Relaxed structures from a DFT study of interstitial B at the C core of the basal 90° Shockley partial in SiC (P63mc)

They can include metastable forms and reference structures, such as a clean host or a free molecule. Learned potentials proposed many of the starting structures, and made any amorphous part.

The defect in the dipole's cell (BC448Si448, net moment 1 μB), relaxed in r2SCAN:
897
Lattice="19.5304 -20.1947 -1.4829 17.7455 20.1947 1.5496 0 0 12.3107" pbc="T T T"
C 6.959 -2.996 -0.054
C 19.097 -17.972 -0.006
Si 20.891 -17.345 -0.001
C 20.985 -15.454 0.011
C 15.69 -15.423 0.002
Si 17.46 -14.802 0.009
Si 22.776 -14.829 0.017
C 17.5 -12.908 0.023
C 22.818 -12.927 0.033
Si 15.735 -12.275 0.022
Si 21.042 -12.289 0.03
Si 26.391 -12.318 0.049
C 10.428 -10.408 0.023
C 15.736 -10.394 0.034
C 21.053 -10.395 0.043
Si 13.962 -9.775 0.032
Si 19.273 -9.762 0.042
C 8.645 -7.939 0.004
C 13.94 -7.893 0.042
Si 10.415 -7.338 0.025
C 10.399 -5.475 0.036
C 31.805 -5.319 0.038
Si 6.911 -4.867 -0.018
Si 28.175 -4.567 0.042
C 33.725 -2.814 0.014
C 28.166 -2.596 0.017
Si 5.269 -2.276 -0.045
Si 31.956 -2.146 0.001
C 26.399 -10.403 0.053
Si 24.619 -9.75 0.051
C 19.251 -7.866 0.055
C 24.615 -7.835 0.062
C 29.969 -7.826 0.054
Si 15.697 -7.257 0.052
Si 21.024 -7.232 0.061
Si 26.398 -7.176 0.064
C 15.644 -5.372 0.069
C 20.969 -5.342 0.076
C 26.381 -5.258 0.074
Si 12.134 -4.803 0.064
Si 17.395 -4.727 0.075
Si 22.74 -4.693 0.083
C 12.065 -2.915 0.096
C 17.279 -2.834 0.093
C 22.621 -2.801 0.105
Si 10.3 -2.371 0.122
Si 15.487 -2.216 0.099
Si 20.799 -2.187 0.099
Si 26.216 -2.065 0.112
C 15.26 -0.331 0.123
C 20.575 -0.304 0.112
Si 18.78 0.322 0.105
C 25.816 -0.222 0.236
Si 13.436 0.282 0.162
Si 24.041 0.364 0.154
C 9.849 -0.542 0.372
C 8.253 -0.559 1.107
C 29.633 -0.19 1.379
Si 18.236 -17.332 1.534
C 18.329 -15.441 1.546
Si 14.831 -14.776 1.543
Si 7.764 -7.351 1.541
C 7.773 -5.492 1.525
C 4.398 -2.891 1.492
C 30.993 -2.76 1.55
Si 7.868 -2.394 1.451
Si 2.672 -2.224 1.492
Si 29.202 -2.038 1.525
C 2.86 -0.325 1.477
C 34.861 -0.293 1.526
Si 4.658 0.295 1.472
Si 36.65 0.331 1.543
Si 31.405 0.385 1.472
C 4.916 2.182 1.477
C 31.586 2.276 1.522
Si 6.759 2.78 1.474
Si 33.354 2.882 1.535
Si 28.165 3.015 1.538
C 6.818 4.677 1.508
Si 10.428 10.44 1.545
C 15.793 12.307 1.537
C 21.092 12.277 1.542
Si 17.574 12.925 1.537
Si 22.863 12.873 1.546
Si 12.236 12.976 1.534
C 22.89 14.748 1.531
C 17.627 14.817 1.521
Si 19.411 15.438 1.522
Si 14.086 15.484 1.517
C 19.52 17.336 1.506
Si 17.776 17.988 1.501
C 23.657 -15.474 1.557
Si 20.109 -14.812 1.552
C 14.857 -12.891 1.558
C 20.153 -12.915 1.567
C 25.49 -12.949 1.584
Si 13.09 -12.269 1.557
Si 18.383 -12.283 1.565
Si 23.713 -12.298 1.577
C 13.086 -10.399 1.567
C 18.389 -10.395 1.577
C 23.726 -10.395 1.587
Si 11.312 -9.799 1.562
Si 16.614 -9.764 1.576
Si 21.943 -9.757 1.585
Si 27.29 -9.748 1.596
C 11.297 -7.931 1.565
C 16.588 -7.874 1.588
C 21.928 -7.855 1.598
C 27.293 -7.822 1.6
Si 13.053 -7.292 1.581
Si 18.354 -7.244 1.595
Si 23.707 -7.21 1.603
Si 29.075 -7.167 1.592
C 13.014 -5.415 1.599
C 18.296 -5.356 1.611
C 23.665 -5.314 1.617
C 29.087 -5.236 1.583
Si 9.536 -4.905 1.587
Si 14.752 -4.749 1.61
Si 20.057 -4.715 1.617
Si 30.916 -4.657 1.574
Si 25.445 -4.642 1.621
C 9.545 -3.07 1.635
C 14.648 -2.855 1.633
C 19.937 -2.823 1.634
C 25.348 -2.748 1.649
Si 12.864 -2.256 1.647
Si 18.133 -2.201 1.632
Si 23.489 -2.154 1.646
Si 34.648 -2.187 1.551
C 17.925 -0.316 1.642
C 10.512 2.089 1.627
C 15.95 2.203 1.626
C 21.253 2.23 1.626
C 26.429 2.389 1.624
Si 12.315 2.773 1.624
Si 17.714 2.838 1.62
Si 22.994 2.874 1.626
C 12.244 4.673 1.591
C 17.623 4.727 1.599
C 22.926 4.762 1.601
C 28.18 4.871 1.552
Si 8.63 5.287 1.559
Si 14.03 5.334 1.591
Si 19.389 5.364 1.597
Si 24.67 5.428 1.592
Si 29.947 5.45 1.552
C 8.639 7.215 1.553
C 13.996 7.24 1.573
C 19.343 7.258 1.579
C 24.646 7.303 1.577
C 29.955 7.324 1.566
Si 12.208 7.866 1.565
Si 17.563 7.878 1.575
Si 22.873 7.892 1.577
Si 28.18 7.923 1.567
C 12.206 9.777 1.551
C 17.549 9.769 1.558
C 22.857 9.768 1.563
Si 15.775 10.406 1.553
Si 21.087 10.39 1.559
Si 26.398 10.385 1.565
C 12.564 -0.373 1.719
C 23.208 -0.28 1.683
Si 16.119 0.31 1.65
Si 21.422 0.337 1.652
Si 10.687 0.193 1.83
Si 26.631 0.531 1.813
Si 7.468 0.212 2.78
C 5.591 -0.365 2.935
Si 28.812 0.543 2.887
C 6.997 -2.978 3.004
Si 5.312 -2.262 3.007
C 32.233 -0.262 3.022
Si 2.03 0.319 3.016
C 7.682 2.105 2.985
C 2.23 2.21 3.02
Si 4.042 2.829 3.02
C 16.875 17.357 3.043
C 19.097 -17.97 3.072
Si 20.893 -17.344 3.076
C 20.985 -15.453 3.091
C 15.689 -15.422 3.08
Si 17.46 -14.801 3.087
Si 22.777 -14.831 3.098
C 17.5 -12.907 3.101
C 22.818 -12.928 3.114
Si 15.735 -12.275 3.099
Si 21.042 -12.289 3.11
Si 26.392 -12.318 3.13
C 10.43 -10.409 3.1
C 15.736 -10.394 3.111
C 21.053 -10.395 3.121
C 26.399 -10.402 3.133
Si 13.962 -9.777 3.109
Si 19.273 -9.762 3.12
Si 24.619 -9.75 3.13
C 8.646 -7.947 3.084
C 13.94 -7.896 3.119
C 19.251 -7.866 3.132
C 24.615 -7.835 3.14
C 29.969 -7.826 3.132
Si 10.419 -7.352 3.108
Si 15.697 -7.258 3.128
Si 21.024 -7.233 3.138
Si 26.398 -7.175 3.142
C 10.408 -5.499 3.123
C 15.645 -5.374 3.145
C 31.804 -5.319 3.115
Si 6.925 -4.855 3.051
Si 12.139 -4.815 3.143
Si 28.175 -4.567 3.12
C 33.722 -2.814 3.092
C 28.166 -2.596 3.095
Si 31.954 -2.146 3.079
Si 34.017 0.349 3.058
C 34.202 2.24 3.074
C 29.008 2.399 3.061
Si 9.553 2.694 3.127
Si 30.762 2.941 3.066
C 9.533 4.625 3.112
C 14.945 4.712 3.134
C 20.283 4.739 3.139
C 25.548 4.832 3.132
C 30.813 4.82 3.088
Si 5.93 5.334 3.05
Si 11.329 5.299 3.122
Si 16.72 5.354 3.133
Si 22.039 5.38 3.136
Si 27.303 5.464 3.098
C 11.314 7.22 3.105
C 16.676 7.252 3.115
C 22 7.268 3.118
C 27.297 7.33 3.104
Si 9.534 7.867 3.092
Si 14.89 7.874 3.109
Si 20.225 7.88 3.115
Si 25.523 7.912 3.112
C 9.537 9.786 3.084
C 14.882 9.772 3.093
C 20.207 9.765 3.1
C 25.513 9.777 3.105
Si 13.104 10.418 3.087
Si 18.437 10.399 3.094
Si 23.739 10.382 3.101
C 13.121 12.327 3.075
C 18.45 12.295 3.078
C 23.737 12.257 3.086
Si 14.911 12.943 3.073
Si 20.225 12.908 3.078
C 14.964 14.837 3.059
C 20.272 14.798 3.063
Si 22.047 15.406 3.064
Si 16.76 15.46 3.058
C 20.969 -5.343 3.153
C 26.381 -5.258 3.152
Si 17.396 -4.728 3.151
Si 22.74 -4.693 3.16
C 12.082 -2.929 3.18
C 17.281 -2.835 3.168
C 22.621 -2.802 3.181
Si 10.319 -2.403 3.206
Si 15.49 -2.218 3.172
Si 20.8 -2.187 3.174
Si 26.216 -2.065 3.19
C 15.264 -0.332 3.192
C 20.578 -0.305 3.186
Si 13.439 0.28 3.227
Si 18.784 0.322 3.176
Si 24.04 0.364 3.232
C 13.258 2.172 3.167
C 18.615 2.216 3.16
C 23.866 2.259 3.17
Si 15.035 2.82 3.158
Si 20.368 2.851 3.16
Si 25.573 2.963 3.161
C 25.815 -0.222 3.315
C 9.898 -0.569 3.487
C 8.309 -0.557 4.187
Si 7.891 -2.388 4.518
C 2.918 -0.324 4.534
C 29.631 -0.19 4.457
Si 4.75 0.287 4.502
Si 31.403 0.385 4.55
C 4.941 2.176 4.547
Si 6.783 2.767 4.538
Si 18.235 -17.332 4.61
C 18.328 -15.441 4.624
Si 14.83 -14.776 4.621
Si 20.107 -14.813 4.63
C 14.858 -12.891 4.636
C 20.152 -12.916 4.645
Si 13.091 -12.271 4.635
Si 18.382 -12.283 4.643
C 13.088 -10.401 4.645
Si 11.313 -9.804 4.642
C 11.301 -7.938 4.647
Si 7.765 -7.351 4.617
C 7.776 -5.49 4.601
C 4.422 -2.881 4.554
C 30.992 -2.76 4.628
Si 2.693 -2.221 4.557
Si 34.649 -2.186 4.626
Si 29.201 -2.038 4.604
C 34.863 -0.293 4.6
Si 36.653 0.333 4.612
C 31.585 2.277 4.6
Si 33.353 2.882 4.613
Si 28.165 3.015 4.616
C 6.827 4.671 4.584
C 28.18 4.871 4.63
Si 8.635 5.29 4.635
Si 29.948 5.45 4.63
C 8.64 7.217 4.631
C 29.955 7.324 4.643
Si 12.21 7.868 4.642
Si 28.181 7.922 4.644
C 12.207 9.779 4.628
C 17.55 9.77 4.635
C 22.857 9.766 4.641
Si 10.429 10.441 4.622
Si 15.776 10.407 4.629
Si 21.089 10.392 4.636
Si 26.398 10.381 4.644
C 15.794 12.308 4.614
C 21.096 12.28 4.619
Si 17.576 12.927 4.614
Si 22.867 12.88 4.621
Si 12.235 12.976 4.611
C 17.631 14.819 4.599
C 22.9 14.759 4.603
Si 19.416 15.443 4.598
Si 14.085 15.484 4.594
C 19.529 17.34 4.581
Si 17.784 17.991 4.578
C 17.977 19.887 4.564
C 25.495 -12.961 4.665
Si 23.716 -12.302 4.656
C 18.389 -10.395 4.655
C 23.728 -10.397 4.665
Si 16.613 -9.765 4.653
Si 21.944 -9.758 4.663
Si 27.291 -9.747 4.674
C 16.588 -7.875 4.666
C 21.928 -7.856 4.675
C 27.294 -7.821 4.678
Si 13.056 -7.297 4.66
Si 18.354 -7.244 4.672
Si 23.707 -7.21 4.68
Si 29.075 -7.166 4.67
C 13.022 -5.423 4.677
C 18.297 -5.357 4.687
C 23.665 -5.314 4.695
C 29.087 -5.235 4.661
Si 9.542 -4.916 4.666
Si 14.758 -4.753 4.687
Si 20.058 -4.715 4.694
Si 30.915 -4.657 4.652
Si 25.444 -4.642 4.699
C 9.56 -3.085 4.72
C 14.663 -2.859 4.71
C 19.94 -2.824 4.71
C 25.347 -2.748 4.727
Si 12.885 -2.261 4.723
Si 18.138 -2.202 4.706
Si 23.488 -2.154 4.724
C 17.938 -0.317 4.712
Si 16.141 0.311 4.714
Si 21.42 0.336 4.73
C 10.531 2.086 4.696
C 15.956 2.204 4.697
C 21.252 2.229 4.704
C 26.429 2.389 4.701
Si 12.327 2.776 4.695
Si 17.718 2.839 4.694
Si 22.994 2.873 4.704
C 12.25 4.676 4.667
C 17.625 4.728 4.675
C 22.925 4.762 4.679
Si 14.035 5.336 4.667
Si 19.39 5.365 4.674
Si 24.67 5.428 4.669
C 13.998 7.242 4.65
C 19.344 7.258 4.656
C 24.646 7.303 4.654
Si 17.565 7.879 4.651
Si 22.873 7.891 4.655
C 12.609 -0.374 4.793
C 23.206 -0.28 4.761
Si 10.744 0.184 4.909
Si 26.63 0.531 4.892
Si 7.526 0.219 5.86
C 5.632 -0.371 6.025
Si 28.811 0.543 5.967
C 19.099 -17.973 6.146
Si 20.893 -17.348 6.148
Si 6.933 -4.851 6.126
C 7.011 -2.966 6.077
Si 5.324 -2.266 6.075
C 32.234 -0.262 6.099
Si 2.036 0.318 6.064
Si 34.019 0.349 6.133
C 7.713 2.102 6.055
C 2.242 2.207 6.093
C 29.007 2.399 6.139
Si 4.063 2.817 6.093
Si 30.761 2.941 6.144
C 4.135 4.71 6.119
Si 5.941 5.314 6.133
C 14.964 14.838 6.136
C 20.279 14.802 6.138
Si 22.058 15.414 6.133
Si 16.761 15.46 6.133
C 16.874 17.357 6.116
C 20.985 -15.456 6.166
C 15.689 -15.423 6.158
Si 17.459 -14.802 6.164
Si 22.777 -14.835 6.173
C 17.5 -12.908 6.179
C 22.817 -12.931 6.189
Si 15.735 -12.275 6.177
Si 21.042 -12.29 6.187
Si 26.393 -12.318 6.206
C 10.43 -10.41 6.18
C 15.736 -10.394 6.19
C 21.054 -10.396 6.199
C 26.4 -10.402 6.21
Si 13.963 -9.777 6.188
Si 19.273 -9.762 6.197
Si 24.62 -9.75 6.207
C 8.648 -7.947 6.161
C 13.941 -7.896 6.2
C 19.251 -7.866 6.21
C 24.615 -7.835 6.217
C 29.969 -7.825 6.21
Si 10.421 -7.354 6.187
Si 15.699 -7.26 6.207
Si 21.024 -7.233 6.216
Si 26.398 -7.175 6.219
C 10.414 -5.501 6.204
C 15.649 -5.376 6.223
C 20.969 -5.343 6.231
C 26.381 -5.258 6.23
C 31.805 -5.319 6.193
Si 12.15 -4.823 6.22
Si 17.4 -4.73 6.229
Si 22.739 -4.693 6.238
Si 28.175 -4.566 6.198
C 17.292 -2.838 6.245
C 33.724 -2.814 6.169
C 28.165 -2.596 6.173
Si 15.507 -2.22 6.246
Si 31.954 -2.146 6.157
C 13.283 2.179 6.235
C 18.613 2.215 6.239
C 34.201 2.24 6.151
C 23.866 2.259 6.248
Si 9.585 2.706 6.192
Si 15.05 2.828 6.231
Si 20.366 2.85 6.238
Si 25.573 2.963 6.239
C 9.544 4.631 6.186
C 14.953 4.717 6.21
C 20.282 4.738 6.217
C 25.548 4.832 6.21
C 30.813 4.819 6.166
Si 11.339 5.307 6.197
Si 16.726 5.357 6.209
Si 22.039 5.379 6.214
Si 27.304 5.464 6.176
C 11.318 7.225 6.183
C 16.679 7.254 6.192
C 22 7.268 6.197
C 27.297 7.33 6.182
Si 9.536 7.869 6.169
Si 14.893 7.877 6.186
Si 20.225 7.881 6.193
Si 25.523 7.911 6.191
C 9.538 9.788 6.161
C 14.883 9.774 6.17
C 20.207 9.766 6.177
C 25.512 9.775 6.184
Si 13.105 10.42 6.164
Si 18.438 10.4 6.172
Si 23.739 10.382 6.178
C 13.122 12.328 6.152
C 18.452 12.296 6.155
C 23.739 12.257 6.162
Si 14.912 12.943 6.15
Si 20.228 12.911 6.154
C 12.108 -2.942 6.255
C 22.621 -2.802 6.259
Si 10.355 -2.417 6.272
Si 20.799 -2.188 6.253
Si 26.215 -2.065 6.268
C 15.312 -0.333 6.256
C 20.575 -0.305 6.266
Si 13.521 0.287 6.272
Si 18.781 0.321 6.256
Si 24.039 0.364 6.31
C 25.813 -0.223 6.392
C 9.999 -0.583 6.539
C 8.47 -0.544 7.22
C 29.632 -0.19 7.535
Si 4.693 0.286 7.53
C 4.391 -2.91 7.599
Si 7.906 -2.375 7.586
Si 2.671 -2.226 7.621
C 2.884 -0.328 7.588
Si 31.404 0.385 7.627
C 4.965 2.152 7.637
Si 6.839 2.712 7.627
C 19.528 17.34 7.643
Si 17.784 17.991 7.646
C 17.982 19.887 7.626
Si 18.237 -17.334 7.686
C 18.328 -15.443 7.701
Si 14.83 -14.776 7.699
Si 20.108 -14.815 7.706
C 25.494 -12.961 7.737
C 14.857 -12.891 7.714
C 20.152 -12.917 7.722
Si 13.091 -12.27 7.713
Si 18.382 -12.284 7.72
Si 23.716 -12.302 7.731
C 13.088 -10.4 7.724
C 18.389 -10.395 7.733
C 23.727 -10.397 7.742
Si 11.313 -9.801 7.722
Si 16.614 -9.765 7.732
Si 21.944 -9.758 7.741
C 11.301 -7.934 7.729
C 16.589 -7.875 7.745
Si 7.767 -7.35 7.693
Si 13.056 -7.294 7.741
Si 29.075 -7.166 7.748
C 7.779 -5.489 7.675
C 29.087 -5.235 7.738
Si 9.546 -4.91 7.743
Si 30.916 -4.656 7.73
C 30.993 -2.76 7.705
Si 34.651 -2.187 7.702
Si 29.202 -2.038 7.681
C 34.867 -0.293 7.674
Si 36.658 0.331 7.682
C 31.585 2.277 7.678
Si 33.353 2.882 7.691
Si 28.165 3.015 7.694
C 6.843 4.637 7.672
C 12.266 4.692 7.743
C 28.18 4.871 7.708
Si 8.644 5.292 7.709
Si 14.046 5.345 7.744
Si 24.67 5.428 7.747
Si 29.948 5.45 7.708
C 8.642 7.218 7.707
C 14.003 7.248 7.727
C 19.344 7.258 7.734
C 24.646 7.303 7.733
C 29.955 7.324 7.722
Si 12.215 7.875 7.718
Si 17.565 7.88 7.729
Si 22.873 7.891 7.733
Si 28.181 7.922 7.723
C 12.208 9.782 7.705
C 17.55 9.77 7.713
C 22.857 9.767 7.719
Si 10.429 10.442 7.7
Si 15.776 10.407 7.707
Si 21.089 10.392 7.713
Si 26.399 10.381 7.721
C 15.794 12.308 7.692
C 21.097 12.281 7.696
Si 17.575 12.926 7.69
Si 22.87 12.879 7.695
Si 12.236 12.977 7.689
C 17.63 14.819 7.674
C 22.906 14.759 7.674
Si 19.415 15.442 7.668
Si 14.086 15.485 7.671
Si 27.291 -9.747 7.751
C 21.928 -7.856 7.753
C 27.294 -7.821 7.755
Si 18.354 -7.244 7.751
Si 23.707 -7.21 7.758
C 13.024 -5.418 7.76
C 18.298 -5.357 7.767
C 23.664 -5.314 7.773
Si 14.764 -4.755 7.766
Si 20.058 -4.715 7.773
Si 25.444 -4.642 7.777
C 9.564 -3.078 7.787
C 14.68 -2.864 7.788
C 19.939 -2.823 7.79
C 25.347 -2.748 7.804
Si 12.913 -2.264 7.791
Si 18.138 -2.203 7.789
Si 23.487 -2.154 7.802
C 12.74 -0.373 7.819
C 17.933 -0.317 7.799
C 23.204 -0.28 7.839
Si 16.134 0.31 7.804
Si 21.419 0.336 7.809
C 10.583 2.112 7.752
C 15.952 2.204 7.78
C 21.251 2.229 7.782
C 26.429 2.389 7.779
Si 12.362 2.8 7.764
Si 17.716 2.838 7.775
Si 22.993 2.873 7.782
C 17.625 4.728 7.754
C 22.925 4.761 7.757
Si 19.39 5.364 7.752
Si 10.979 0.217 7.872
Si 26.63 0.531 7.968
Si 8.501 0.257 8.973
Si 28.812 0.543 9.045
C 6.97 -2.966 9.134
C 5.261 -0.473 9.126
Si 2.023 0.314 9.143
C 7.858 2.082 9.149
C 19.098 -17.975 9.224
Si 20.892 -17.35 9.226
C 20.985 -15.458 9.242
C 15.69 -15.423 9.236
Si 17.46 -14.802 9.241
Si 22.776 -14.834 9.245
C 8.647 -7.94 9.24
Si 6.922 -4.859 9.19
C 33.725 -2.814 9.246
Si 5.212 -2.399 9.161
Si 31.956 -2.146 9.234
C 32.237 -0.263 9.176
Si 34.022 0.348 9.209
C 2.237 2.201 9.166
C 34.203 2.239 9.228
C 29.008 2.399 9.216
Si 4.053 2.813 9.162
Si 30.762 2.941 9.222
C 4.133 4.707 9.189
C 30.813 4.819 9.243
Si 5.94 5.314 9.198
Si 9.538 7.868 9.247
C 9.538 9.787 9.239
C 14.883 9.774 9.249
Si 13.105 10.42 9.243
Si 18.436 10.399 9.25
C 13.122 12.328 9.23
C 18.449 12.294 9.233
C 23.738 12.261 9.24
Si 14.912 12.943 9.228
Si 20.223 12.906 9.231
C 14.965 14.838 9.213
C 20.269 14.794 9.212
Si 22.044 15.39 9.197
Si 16.762 15.46 9.21
C 16.878 17.357 9.19
C 17.5 -12.908 9.256
C 22.817 -12.93 9.264
Si 15.735 -12.275 9.255
Si 21.042 -12.29 9.263
Si 26.392 -12.318 9.28
C 10.429 -10.408 9.257
C 15.736 -10.394 9.267
C 21.054 -10.396 9.276
C 26.4 -10.403 9.286
Si 13.963 -9.776 9.266
Si 19.273 -9.762 9.275
Si 24.62 -9.751 9.284
C 13.941 -7.895 9.279
C 19.251 -7.866 9.288
C 24.615 -7.836 9.295
C 29.969 -7.826 9.288
Si 10.42 -7.343 9.267
Si 15.699 -7.258 9.286
Si 21.024 -7.233 9.294
Si 26.398 -7.175 9.297
C 10.41 -5.485 9.284
C 15.648 -5.374 9.305
C 20.969 -5.342 9.309
C 26.381 -5.258 9.307
C 31.805 -5.319 9.271
Si 12.142 -4.801 9.295
Si 17.399 -4.729 9.309
Si 22.739 -4.693 9.316
Si 28.175 -4.566 9.276
C 12.088 -2.908 9.323
C 17.287 -2.836 9.328
C 22.62 -2.802 9.338
C 28.166 -2.596 9.25
Si 10.335 -2.332 9.31
Si 15.499 -2.219 9.334
Si 20.799 -2.187 9.332
Si 26.216 -2.065 9.345
C 20.574 -0.305 9.346
Si 18.779 0.322 9.338
C 13.266 2.178 9.328
C 18.612 2.215 9.319
C 23.866 2.259 9.326
Si 9.654 2.775 9.273
Si 15.043 2.824 9.317
Si 20.366 2.85 9.317
Si 25.573 2.963 9.316
C 9.572 4.667 9.261
C 14.95 4.715 9.291
C 20.282 4.738 9.295
C 25.548 4.832 9.288
Si 11.357 5.326 9.276
Si 16.724 5.356 9.289
Si 22.038 5.38 9.292
Si 27.303 5.464 9.254
C 11.325 7.235 9.26
C 16.678 7.253 9.271
C 21.999 7.269 9.274
C 27.297 7.33 9.26
Si 14.893 7.878 9.265
Si 20.225 7.881 9.271
Si 25.523 7.912 9.269
C 20.207 9.766 9.255
C 25.512 9.778 9.262
Si 23.739 10.384 9.256
C 10.177 -0.429 9.393
C 15.287 -0.332 9.359
Si 13.479 0.285 9.389
Si 24.039 0.364 9.388
C 25.814 -0.223 9.469
B 6.529 -0.461 9.712
C 7.681 -0.569 10.511
C 29.634 -0.191 10.612
C 4.38 -2.918 10.734
Si 7.806 -2.436 10.713
Si 2.654 -2.238 10.724
C 2.81 -0.336 10.713
Si 31.406 0.384 10.705
C 4.934 2.155 10.693
Si 6.819 2.731 10.684
C 6.835 4.646 10.727
Si 19.414 15.438 10.748
Si 14.087 15.484 10.749
C 19.529 17.339 10.724
Si 17.782 17.988 10.725
C 17.976 19.884 10.703
Si 18.237 -17.334 10.765
C 23.66 -15.479 10.782
C 18.329 -15.443 10.778
Si 14.831 -14.776 10.777
Si 20.109 -14.815 10.783
C 25.493 -12.957 10.811
C 14.857 -12.891 10.791
C 20.153 -12.917 10.799
Si 13.09 -12.27 10.79
Si 18.383 -12.284 10.798
Si 23.715 -12.301 10.807
C 13.087 -10.4 10.801
C 18.389 -10.395 10.811
C 23.727 -10.397 10.819
Si 11.313 -9.799 10.798
Si 16.614 -9.765 10.809
Si 21.943 -9.758 10.818
Si 27.291 -9.748 10.828
C 11.3 -7.932 10.804
C 16.589 -7.875 10.823
C 21.928 -7.856 10.831
C 27.294 -7.822 10.833
Si 7.766 -7.338 10.771
Si 13.054 -7.289 10.816
Si 18.354 -7.244 10.829
Si 23.707 -7.21 10.836
Si 29.075 -7.167 10.825
C 7.772 -5.466 10.753
C 13.016 -5.41 10.834
C 18.297 -5.357 10.846
C 29.087 -5.235 10.816
Si 9.536 -4.867 10.807
Si 14.755 -4.748 10.844
Si 30.916 -4.657 10.807
C 9.532 -2.991 10.838
C 30.994 -2.76 10.783
Si 34.65 -2.187 10.781
Si 29.203 -2.038 10.759
C 34.866 -0.294 10.753
Si 4.557 0.301 10.756
Si 36.656 0.329 10.765
C 31.586 2.276 10.755
Si 33.354 2.881 10.768
Si 28.165 3.015 10.771
C 12.256 4.683 10.824
C 17.624 4.728 10.833
C 22.925 4.762 10.834
C 28.18 4.871 10.785
Si 8.641 5.288 10.789
Si 14.039 5.339 10.826
Si 19.389 5.364 10.831
Si 24.67 5.428 10.825
Si 29.947 5.45 10.785
C 8.641 7.215 10.785
C 14 7.244 10.806
C 19.344 7.258 10.812
C 24.646 7.303 10.81
C 29.955 7.324 10.799
Si 12.213 7.872 10.8
Si 17.564 7.878 10.808
Si 22.873 7.892 10.811
Si 28.181 7.923 10.8
C 12.208 9.781 10.785
C 17.549 9.769 10.791
C 22.857 9.768 10.797
Si 10.429 10.441 10.778
Si 15.775 10.407 10.786
Si 21.088 10.391 10.791
Si 26.398 10.385 10.8
C 15.793 12.307 10.77
C 21.094 12.28 10.775
Si 17.574 12.925 10.769
Si 22.865 12.879 10.774
Si 12.236 12.976 10.767
C 17.629 14.818 10.752
C 22.892 14.764 10.755
C 23.665 -5.314 10.85
Si 20.058 -4.715 10.851
Si 25.444 -4.642 10.854
C 14.653 -2.854 10.868
C 19.938 -2.823 10.869
C 25.347 -2.748 10.882
Si 12.873 -2.251 10.88
Si 18.135 -2.202 10.869
Si 23.488 -2.154 10.88
C 17.929 -0.316 10.88
C 23.206 -0.28 10.917
Si 16.126 0.311 10.892
Si 21.42 0.336 10.887
C 10.538 2.12 10.863
C 15.95 2.204 10.862
C 21.252 2.23 10.86
C 26.429 2.389 10.857
Si 12.336 2.785 10.863
Si 17.714 2.838 10.855
Si 22.994 2.874 10.86
C 12.591 -0.37 10.953
Si 10.729 0.224 11.016
Si 26.632 0.531 11.044
Si 7.262 0.242 12.137
Si 28.813 0.543 12.12
C 5.45 -0.364 12.241
C 7.656 2.097 12.241
C 2.23 2.206 12.248
Si 4.047 2.827 12.25
C 32.237 -0.263 12.254
Si 1.995 0.318 12.261
Si 34.022 0.348 12.289
C 34.203 2.239 12.306
C 29.008 2.399 12.294
Si 30.762 2.941 12.299
C 9.529 4.619 12.344
C 30.813 4.82 12.321
Si 5.936 5.321 12.273
Si 27.303 5.465 12.332
C 11.314 7.22 12.337
C 16.676 7.252 12.349
C 27.296 7.331 12.338
Si 9.534 7.866 12.326
Si 14.891 7.875 12.344
Si 20.224 7.88 12.348
Si 25.523 7.913 12.346
C 9.537 9.786 12.317
C 14.882 9.772 12.327
C 20.206 9.765 12.332
C 25.512 9.779 12.339
Si 13.104 10.419 12.322
Si 18.435 10.398 12.328
Si 23.74 10.386 12.333
C 13.121 12.328 12.308
C 18.448 12.293 12.311
C 23.739 12.266 12.318
Si 14.912 12.943 12.306
Si 20.221 12.904 12.311
C 14.965 14.838 12.291
C 20.265 14.792 12.295
Si 22.038 15.385 12.303
Si 16.761 15.46 12.289
C 16.878 17.357 12.27
C 13.259 2.175 12.41
C 18.613 2.216 12.396
C 23.867 2.259 12.403
Si 9.55 2.687 12.366
Si 15.036 2.821 12.397
Si 20.366 2.85 12.394
Si 25.574 2.963 12.393
C 14.946 4.712 12.369
C 20.282 4.738 12.373
C 25.548 4.832 12.365
Si 11.329 5.298 12.355
Si 16.721 5.354 12.368
Si 22.039 5.38 12.37
C 21.999 7.268 12.352
C 17.958 19.885 13.798
